{"compound": "rhombohedral CdGaPS", "space_group": "R3m", "system": "missing S atom (v_S)", "method": "HSE06", "(2+/0) level relative to the valence band maximum [eV]": 0.62, "(2+/0) level's depth below the conduction band minimum [eV]": 1.51}